First-principles data

Crystal  Case  Functional  Remark  Partial charge of the reacting O atom at the transition state from Bader analysis [e]  Partial charge of the reacting H atom at the transition state from Bader analysis [e]  Partial charge of the reacting Hf atom at the transition state from Bader analysis [e]  Partial charge of the reacting Cl atom at the transition state from Bader analysis [e]
amorphous SiO2 with 4.1 OH per nm²  reaction O-H* + HfCl4 → O-HfCl3* + HCl at a full inhibitor layer of trimethoxy(propyl)silane (bound by Si(nPr)(OMe)3 + H* → SiC5H13O2* + CH4O; 2.8 per nm²), 1.45 nm² cell  r²SCAN+rVV10  an unconfirmed saddle; one patch of a glass that a learned potential made; the slab has a lower form  -1.50  0.60  2.58  -0.70